DFT results

According to DFT (r2SCAN), a Ca_Ba center in KBaSb in No. 194 (1-in-12 replacement) has a substitution energy of 0.42 eV.

At the HISS level, Ge5S2SeTe2(010) surface in No. 8 (thickness t = 5.9 Å) shows an electron affinity of 4.52 eV.

At the optB88-vdW level, Ta substituting for Hf in HfTiNi2Ge4 in P4mm (1 in 4) shows a density of states within about 0.4 eV of the Fermi level of 0.669 states/eV per atom.

At the DFT (r2SCAN) level, a Lu_Ag center in monoclinic Ag2CO3 (doped with 12.5% lutetium) shows a lattice constant a of 3.185 Å, a lattice constant b of 10.10 Å, a lattice constant c of 5.005 Å, a mean distance from the doped site to its 3 nearest neighbours of 2.143 Å and a change in volume per atom of 5.865 %.

At the DFT (r2SCAN) level, BaPbAlBiO6 in No. 216 shows a volume of 13.1 Å³/atom.

At the HSE12s level, ScTiRu6B in No. 216 shows a computed band gap of 0.00 eV.

According to DFT (r2SCAN), Fe3Ni3Pt8In2 in No. 42 has a net magnetic moment of 0.90 μB/atom.

At the hybrid DFT (HSE06) level, MgLaNi2As2 in No. 164 shows a density of states within about 0.2 eV of the Fermi level of 0.367 states/eV per atom.

At the DFT (r2SCAN) level, CrRhAs(10-10) surface in No. 189 (thickness t = 16.6 Å) (remark: not the ground state) shows a work function of 4.25 eV.

According to DFT (PBEsol), the (110) surface of Fe2CoGe in F-43m (4.0 Å film) has a largest spin moment on one atom of 2.739 μB.

At the PET-OMat-S (machine-learned potential) level, a Bi_Ta center (next to 4 N and 2 O) in gamma-TaNO (1-in-16 replacement) shows a substitution energy of 7.25 eV.

According to MEAM (force field), Mn8Co(101) surface in No. 139 (thickness t = 12.5 Å) has a surface energy of 1.61 J/m2.

According to hybrid DFT (HSE06), the (110) surface of Ag2CuIn4 in C2/m (12.2 Å film) has a work function of 4.01 eV.

According to r2SCAN+rVV10, a N_C center in Ta2AlC MAX phase (1-in-8 replacement) has a density of states within about 0.4 eV of the Fermi level of 0.307 states/eV per atom.

According to r2SCAN+rVV10, YTaO4(100) surface in No. 31 (thickness t = 8.9 Å) has a surface energy of 1.36 J/m2.

At the DFT (PBEsol) level, MgLaCuP2(11-20) surface in No. 156 (thickness t = 8.2 Å) shows an ionization energy of 3.71 eV.

At the r2SCAN+SOC level, the (10-10) surface of In2AlPAs2 in P-3m1 (10.0 Å film) (remark: doubtful: it includes the strain energy of another functional's geometry) shows a surface energy of 0.58 J/m2.

According to hybrid DFT (HSE06), Zn4Si3GeAs8 in No. 5 (remark: doubtful: it includes the strain energy of another functional's geometry) has an energy of mixing from ZnGeAs2 and ZnSiAs2 in the Ama2 structure of -4.557 meV/atom.

At the DFT (r2SCAN) level, a V_Ni^{0} center (site 1 of 5) in MnNi14As in No. 123 (32-atom supercell, referenced to the pure elements) shows a formation energy of 1.46 eV.

According to DFT (r2SCAN), SrCuBiSe3(010) surface in No. 11 (thickness t = 6.1 Å) has a surface energy of 0.60 J/m2.

At the hybrid DFT (HSE06) level, an Al_Cu^{0} center (site 3 of 3) in Ca2Cu4Zn3Al in No. 115 (30-atom host supercell) shows a density of states within about 0.4 eV of the Fermi level of 0.348 states/eV per atom.

According to PET-OMAD-S (machine-learned potential), BaPdZnAl(11-20) surface in No. 160 (thickness t = 6.5 Å) has a surface energy of 0.81 J/m2.

At the DFT (r2SCAN) level, RbAgS3 in C2/c shows a formation energy of -0.52 eV/atom.

At the PET-MAD-S 1.6 (machine-learned potential) level, In4P3As in No. 156 shows a volume of 26.4 Å³/atom.